Computed values

intermetallic Cd2SnPbBi4 (I-4) / LDA / density of states within about 0.4 eV of the Fermi level 0.176 states/eV per atom / shear modulus (Hill average) 13.23 GPa / Young's modulus (Hill average) 35.71 GPa / highest zone-centre vibration of the computed cell 150.4 cm⁻¹ / energy of mixing from CdSnBi2 and CdPbBi2 in the I-42d structure -0.278 meV/atom / Poisson's ratio (Hill average) 0.349
intermetallic W8Al3Ga (Immm) / r2SCAN (remark: doubtful: the average over energy may be far from the value at the Fermi level itself, and can even change the other way) / density of states within about 0.4 eV of the Fermi level 0.602 states/eV per atom
Ge5P6Sn (Cm), P = 3 GPa / SCAN+rVV10 / density of states within about 0.4 eV of the Fermi level 0.077 states/eV per atom
intermetallic Zr3Sc3Ru2Pt4 (I4/mmm) / rev-vdW-DF2 / density of states within about 0.4 eV of the Fermi level 0.657 states/eV per atom
intermetallic NbVNi2 (Imma) / WC / density of states within about 0.4 eV of the Fermi level 0.875 states/eV per atom
La3S3Sc2Se3Y (Cm) / r2SCAN / density of states within about 0.4 eV of the Fermi level 0.474 states/eV per atom
intermetallic Mn2FeCoAl8 (I4/mmm) / PBEsol / density of states within about 0.4 eV of the Fermi level 0.542 states/eV per atom / spin polarisation near the Fermi level -26.89 % / shear modulus (Hill average) 78.61 GPa / Young's modulus (Hill average) 200.3 GPa / highest zone-centre vibration of the computed cell 439.6 cm⁻¹ / largest spin moment on one atom 0.993 μB
intermetallic Ta3MoRu4Au4 (Imm2) / r2SCAN / density of states within about 0.4 eV of the Fermi level 0.549 states/eV per atom / highest zone-centre vibration of the computed cell 228.1 cm⁻¹
intermetallic Cr4Ni (Fmmm) / HSEsol / density of states within about 0.4 eV of the Fermi level 0.570 states/eV per atom
Cd3O2Te4Zn3 (Cm) / r²SCAN+D3(BJ) / density of states within about 0.4 eV of the Fermi level 0.153 states/eV per atom
Ti2VC3 (P4/mmm) / PBEsol / density of states within about 0.4 eV of the Fermi level 0.342 states/eV per atom
Ag2GeTe3 (Cm) / r2SCAN / density of states within about 0.4 eV of the Fermi level 0.252 states/eV per atom